Calculated properties

formula  symmetry  case  method  remark  result
tetragonal TaNb2Mo5  I4/mmm  neutral Mo_Nb defect, 32-atom host supercell  vdW-DF2  -  density of states within about 0.4 eV of the Fermi level 0.581 states/eV per atom
tetragonal RuSn2  I4/mcm  W_Sn defect, 6.25% W-doped  TM  -  density of states within about 0.4 eV of the Fermi level 0.596 states/eV per atom
A15 Cr3Ge  -  -  GAM  -  density of states within about 0.4 eV of the Fermi level 0.790 states/eV per atom
hexagonal SrPdAs  P63/mmc  -  PBEsol+SOC  doubtful  density of states within about 0.4 eV of the Fermi level 0.637 states/eV per atom
tetragonal Fe2B  I4/mcm  Al substituting for B, 1 in 8  DFT-HSE06  -  density of states within about 0.4 eV of the Fermi level 0.296 states/eV per atom; spin polarisation near the Fermi level -20.48 %; largest spin moment on one atom 2.931 μB
rhombohedral Sc4Ir2Pt  R-3m  neutral V_Ir defect, 28-atom host supercell  DFT-r2SCAN  -  density of states within about 0.4 eV of the Fermi level 0.504 states/eV per atom
trigonal Ni7PdSe8  P-3m1  -  DFT-r2SCAN  -  density of states within about 0.4 eV of the Fermi level 0.663 states/eV per atom; energy of mixing from PdSe and NiSe in the P63/mmc structure 12.56 meV/atom
rhombohedral Zr2S3  R-3  -  DFT-HSE06  -  density of states within about 0.4 eV of the Fermi level 0.329 states/eV per atom
tetragonal HfTa2V3C6  P4mm  neutral v_Ta defect (site 1 of 2), 48-atom host supercell  r2SCAN+SOC  -  density of states within about 0.4 eV of the Fermi level 0.383 states/eV per atom
rhombohedral Ti2V2C3N  R-3m  Fe_V defect, 1/8 substitution  BEEF-vdW  -  density of states within about 0.4 eV of the Fermi level 0.421 states/eV per atom
trigonal Pt2Al3  P-3m1  -  DFT (LDA)  -  density of states within about 0.4 eV of the Fermi level 0.193 states/eV per atom
monoclinic YIn2SnSe4  P2/m  neutral Sn_In defect (site 1 of 2), 32-atom host supercell  DFT-r2SCAN  -  density of states within about 0.4 eV of the Fermi level 0.252 states/eV per atom
monoclinic MgPt5Ag2  C2/m  neutral V_Mg defect, 32-atom host supercell  DFT-r2SCAN  -  density of states within about 0.4 eV of the Fermi level 0.621 states/eV per atom
orthorhombic Sr3LaTaAl3O12  Amm2  neutral V_Sr defect (site 1 of 2), 40-atom host supercell  rMS-RPBEl  -  density of states within about 0.4 eV of the Fermi level 0.558 states/eV per atom
rhombohedral Mg2La3Al7  R-3m  neutral V_Mg defect, 48-atom host supercell  DFT-PBEsol  -  density of states within about 0.4 eV of the Fermi level 0.445 states/eV per atom
trigonal NbS (niobium monosulfide)  P3m1  Ag_Nb defect, 1/18 substitution  GFN1-xTB (tight binding)  doubtful: it relaxed to a cell whose proportions differ from the given one's by over 8%  density of states within about 0.4 eV of the Fermi level 1.446 states/eV per atom
rhombohedral MoNi2Si3  R3m  -  BEEF-vdW  -  density of states within about 0.4 eV of the Fermi level 0.475 states/eV per atom
orthorhombic WAlO4  Cmmm  Mo_W defect, 1/4 substitution  DFT-r2SCAN  doubtful: the cell's symmetry or starting geometry may have kept it from a lower structure  density of states within about 0.4 eV of the Fermi level 0.190 states/eV per atom
NbVGe2Sb2  P4mm  neutral Sb-on-V antisite, 24-atom cell  DFT-HSE06  -  density of states within about 0.4 eV of the Fermi level 0.315 states/eV per atom
tetragonal MgPd14Sb  P4/mmm  Cd_Pd defect (site 1 of 5), 1/28 substitution  DFT-PBEsol  -  density of states within about 0.4 eV of the Fermi level 1.052 states/eV per atom
orthorhombic Pd7PbAs2  Fmmm  -  DFT-PBEsol  -  density of states within about 0.4 eV of the Fermi level 0.453 states/eV per atom
orthorhombic Hf2TiNbSi8  C222  Sc_Hf defect, 1/8 substitution  r2SCAN+SOC  -  density of states within about 0.4 eV of the Fermi level 0.269 states/eV per atom
tetragonal VCr8  I4/mmm  -  r2SCAN-L  -  density of states within about 0.4 eV of the Fermi level 0.657 states/eV per atom
tetragonal MgVRu2  P4/mmm  neutral Mg_V defect, 32-atom host supercell  DFT-PBEsol  -  density of states within about 0.4 eV of the Fermi level 0.804 states/eV per atom
Mg3Rh2NiIn3  P-62m  neutral Mg-on-Rh antisite, 27-atom cell  DFT-r2SCAN  -  density of states within about 0.4 eV of the Fermi level 0.437 states/eV per atom
hexagonal Nb4VN5  P-6m2  neutral H_i defect, 40-atom host supercell  DFT-PBEsol  -  density of states within about 0.4 eV of the Fermi level 0.169 states/eV per atom
tetragonal Hf12TiAl3  P4/mmm  -  DFT-PBEsol  -  density of states within about 0.4 eV of the Fermi level 0.982 states/eV per atom
rhombohedral Co3Ga4  R-3m  Ru_Co defect (11-fold site), 1/12 substitution  DFT-r2SCAN  -  density of states within about 0.4 eV of the Fermi level 0.670 states/eV per atom
Ti7VSi8  Pmmm  Al substituting for Si (next to 4 Si, 7 Ti and 1 V), 1 in 16  DFT-r2SCAN  -  density of states within about 0.4 eV of the Fermi level 0.582 states/eV per atom
monoclinic Au3In2Sb  C2/m  neutral H_i defect, 36-atom host supercell  DFT-PBEsol  doubtful  density of states within about 0.4 eV of the Fermi level 0.370 states/eV per atom
CoNi3Cu2Al6  P4mm  Hg substituting for Al (site 2 of 6), 8.33% Hg  HLE17  -  density of states within about 0.4 eV of the Fermi level 0.306 states/eV per atom; spin polarisation near the Fermi level 0.86 %; net spin moment of the cell 1.311 μB; largest spin moment on one atom 0.717 μB
Ta2AlC MAX phase  P63/mmc  Fe substituting for Al, 1 in 8  DFT-r2SCAN  -  density of states within about 0.4 eV of the Fermi level 0.324 states/eV per atom; spin polarisation near the Fermi level -3.31 %; largest spin moment on one atom 3.157 μB